| formula | symmetry | method | volume per atom [Å³ per atom] |
|---|---|---|---|
| Co2FeO4 | P4122 | r2SCAN+U | 10 |
| NaMoO2 | #13 | r2SCAN+U | 12 |
| Sc5ZrC4 | #12 | DFT (r2SCAN) | 16 |
| V6Ru5Pt | #71 | DFT (r2SCAN) | 14 |